Pnma Ni2Si(001) on R3m KBrO3(11-20) | r2SCAN+rVV10 | shortest distance across: 1.62 Å | interface dipole: 0.408 eV
KNO₃ (112̄0) (R3m)/CuGaS₂ (110) (I4̄2d) heterostructure | r2SCAN+rVV10 with HSE06 band edges | valence offset (film less substrate): -3.22 eV | conduction offset (film less substrate): -0.346 eV